## InAl2GaAs3Sb (Cm), (010) surface, 8.3 Å film
PBEsol results
calculated band gap: 0.94 eV

## β-quartz BeF<sub>2</sub>, (10-11) slab, film thickness 6.6 Å
HSE06 results
calculated band gap: 9.02 eV

## SnO<sub>2</sub> (P6<sub>3</sub>mc, No. 186), two-dimensional crystal, N = 3 layers
LDA results
calculated band gap: 2.05 eV
measured: SnO2 (P42/mnm): band gap = 3.6 eV (n-type)

## ordered Si<sub>0.5</sub>Ge<sub>0.5</sub> (Pm, No. 6)
PBEsol results
calculated band gap: 0.29 eV
measured: Si0.5Ge0.5 (alloy, amorphous): optical gap = 1.45 eV (film, hydrogenated a-Si,Ge:H, about 50 at.% Ge, glow discharge, Tauc plot)